Compound & Symmetry & Case & Method & Remark & Result & experiment \\
\hline
Mg5 O6 Zn1 & P31m & - & PBEsol & - & mean electron mass 0.32 m_e & - \\
S2 Zr1 & P-3m1 & - & r2SCAN+rVV10 & - & volume 22.8 Å³/atom & - \\
Ge2 Sb1 Sc1 Se5 & P3m1 & - & revPBE & doubtful & mean electron mass 0.60 m_e & - \\
CaCdAsI & Pmm2 & at 1 GPa & PBE & - & volume 38.0 Å³/atom & - \\
Co1 F3 & R-3c & - & PBE & - & spin polarisation near the Fermi level -58.42 %; largest spin moment on one atom 1.843 μB & ordered moment = 4.4 μB (for Co, 4.2 K) \\
Re1 Se1 Te1 & P-6m2 & - & LDA & - & density of states within about 0.2 eV of the Fermi level 0.924 states/eV per atom; largest spin moment on one atom 0.000 μB & - \\
As2 Cl2 Sb1 V1 & P3m1 & - & PBE+D3(BJ) & - & net moment 0.12 μB/atom & - \\
B3 Mo1 Ti1 & Cmcm & - & SevenNet-0 (machine-learned potential) & - & volume 9.5 Å³/atom & - \\